Calculated properties

the study of adsorption in HSE06+D4 (starting from r2SCAN's structures) run on chalcopyrite BeSiP2(110) finished: adsorption energy of O by HSE06+D4 = 0.02 eV, adsorption energy of S by HSE06+D4 = -0.40 eV, adsorption energy of O less that of S by HSE06+D4 = 0.424 eV
the study of adsorption in HSE06+D4 (starting from r2SCAN's structures) run on TiSn2(011) (space group Fddd) finished: adsorption energy of O by HSE06+D4 = -0.99 eV
the study of adsorption in HSE06+D4 (starting from r2SCAN's structures) run on Nb5W3(001) (space group P4/mmm) (remark: on one of two sides that nearly tie) finished: adsorption energy of O by HSE06+D4 = -2.25 eV, adsorption energy of N by HSE06+D4 = -3.31 eV, adsorption energy of N less that of O by HSE06+D4 = -1.06 eV
the study of adsorption in HSE06+D4 (starting from r2SCAN+rVV10's structures) run on Ga4Sb3As(102) (space group I-42m) finished: adsorption energy of O by HSE06+D4 = 0.73 eV, adsorption energy of S by HSE06+D4 = -0.39 eV, adsorption energy of O less that of S by HSE06+D4 = 1.114 eV
the study of adsorption in HSE06+D4 (starting from r2SCAN's structures) run on CaTm2Se4(001) (space group Pnma) finished: adsorption energy of O by HSE06+D4 = 0.81 eV, adsorption energy of S by HSE06+D4 = 0.06 eV, adsorption energy of O less that of S by HSE06+D4 = 0.745 eV
the study of adsorption in HSE06+D4 (starting from r2SCAN's structures) run on Nd2SiP(111) (space group Cmcm) finished: adsorption energy of O by HSE06+D4 = -1.75 eV, adsorption energy of S by HSE06+D4 = -2.49 eV, adsorption energy of O less that of S by HSE06+D4 = 0.733 eV
the study of adsorption in HSE06+D4 (starting from r2SCAN's structures) run on B1 titanium(IV) carbide(100) finished: adsorption energy of O by HSE06+D4 = 0.152 eV
the study of adsorption in HSE06+D4 (starting from r2SCAN's structures) run on ScTa4C4 (space group I4/m), (001) surface finished: adsorption energy of O by HSE06+D4 = -2.03 eV
the study of adsorption in HSE06+D4 (starting from r2SCAN's structures) run on ZrNb2C2(0001) (space group R-3m) finished: adsorption energy of O by HSE06+D4 = -2.442 eV
the study of adsorption in HSE06+D4 (starting from r2SCAN's structures) run on Ni2CuSn (space group Fm-3m), (110) surface finished: adsorption energy of O by HSE06+D4 = 0.93 eV, adsorption energy of N by HSE06+D4 = 0.64 eV, adsorption energy of N less that of O by HSE06+D4 = -0.29 eV
the study of adsorption in HSE06+D4 (starting from r2SCAN's structures) run on C15 HfW2(311) finished: adsorption energy of O by HSE06+D4 = -3.35 eV, adsorption energy of N by HSE06+D4 = -3.31 eV, adsorption energy of N less that of O by HSE06+D4 = 0.04 eV
the study of adsorption in HSE06+D4 (starting from r2SCAN's structures) run on Sc3TiNi4(110) (space group P4/mmm) finished: adsorption energy of O by HSE06+D4 = -2.67 eV
the study of adsorption in HSE06+D4 (starting from r2SCAN's structures) run on Zr3NiGe3(001) (space group C2/m) finished: adsorption energy of O by HSE06+D4 = -1.27 eV
the study of adsorption in HSE06+D4 (starting from r2SCAN's structures) run on HfTiN2(10-14) (space group R-3m) finished: adsorption energy of O by HSE06+D4 = -1.07 eV
the study of adsorption in HSE06+D4 (starting from r2SCAN's structures) run on Pr2Al2Ge (space group Immm), (010) surface finished: adsorption energy of O by HSE06+D4 = -2.56 eV
the study of adsorption in HSE06+D4 (starting from r2SCAN+rVV10's structures) run on antiperovskite La3InO (space group Pm-3m), (111) surface finished: adsorption energy of O by HSE06+D4 = -3.65 eV
the study of adsorption in HSE06+D4 (starting from r2SCAN+rVV10's structures) run on MgHg2Se3(010) (space group Imm2) finished: adsorption energy of O by HSE06+D4 = 1.92 eV, adsorption energy of S by HSE06+D4 = 0.88 eV, adsorption energy of O less that of S by HSE06+D4 = 1.045 eV
the study of adsorption in HSE06+D4 (starting from r2SCAN's structures) run on Ta2Mo(103) (space group I4/mmm) finished: adsorption energy of O by HSE06+D4 = -2.547 eV
the study of adsorption in HSE06+D4 (starting from r2SCAN+rVV10's structures) run on KSn3As3(001) (space group Pnma) finished: adsorption energy of O by HSE06+D4 = 0.36 eV
the study of adsorption in HSE06+D4 (starting from r2SCAN's structures) run on NbGaSi(131) (space group Cmcm) finished: adsorption energy of O by HSE06+D4 = -1.155 eV
the study of adsorption in HSE06+D4 (starting from r2SCAN's structures) run on ThHfN2(10-14) (space group R-3m) finished: adsorption energy of O by HSE06+D4 = -2.14 eV
the study of adsorption in HSE06+D4 (starting from r2SCAN's structures) run on ZnSiAsP(010) (space group Cc) finished: adsorption energy of O by HSE06+D4 = 0.29 eV, adsorption energy of S by HSE06+D4 = -0.21 eV, adsorption energy of O less that of S by HSE06+D4 = 0.496 eV
the study of adsorption in HSE06+D4 (starting from r2SCAN's structures) run on Hf2TiN(103) (space group Immm) finished: adsorption energy of O by HSE06+D4 = -3.46 eV
the study of adsorption in HSE06+D4 (starting from r2SCAN's structures) run on AgCu2AsTe4 (space group I-42m), (102) surface finished: adsorption energy of O by HSE06+D4 = 1.43 eV, adsorption energy of S by HSE06+D4 = -0.26 eV, adsorption energy of O less that of S by HSE06+D4 = 1.689 eV